DFT results

Q: What does r2SCAN give for La₂Cu₂In₃ (space group C2/m, monoclinic)?
A: The states at the Fermi level is 0.52 per eV per atom.

Q: What does r2SCAN give for Sc₂Rh₄GeSi (space group Amm2, orthorhombic)?
A: The states at the Fermi level is 0.45 per eV per atom.

Task: estimate the r2SCAN result for Sc5NiIn2 (space group Pbam).
Answer: states at the Fermi level 0.71 per eV per atom

Task: estimate the r2SCAN result for La₂Ge₅ (space group Cmmm, orthorhombic).
Answer: states at the Fermi level 0.29 per eV per atom

Q: What does r2SCAN give for Pd₃Cu (space group I4/mmm, tetragonal)?
A: The states at the Fermi level is 1.06 per eV per atom.

Q: What does r2SCAN give for TiB (space group Pnma)?
A: The states at the Fermi level is 0.45 per eV per atom.

Task: estimate the r2SCAN result for La₂Ag₅Ga₃ (space group Ibam, orthorhombic).
Answer: states at the Fermi level 0.61 per eV per atom

Task: estimate the r2SCAN+rVV10 result for Ba6BiPo2I3 (space group C2/m).
Answer: states at the Fermi level 0.38 per eV per atom

Task: estimate the r2SCAN+rVV10 result for Y₆SiAs₂Te₃ (space group C2/m, monoclinic).
Answer: states at the Fermi level 0.33 per eV per atom

Q: What does r2SCAN give for CuAsTe (space group C2/m, monoclinic)?
A: The states at the Fermi level is 0.34 per eV per atom.

Q: What does r2SCAN give for ZrAg₄ (space group Pnma, orthorhombic)?
A: The states at the Fermi level is 0.43 per eV per atom.

Q: What does r2SCAN give for Cu₄Au (space group I4/m, tetragonal)?
A: The states at the Fermi level is 0.28 per eV per atom.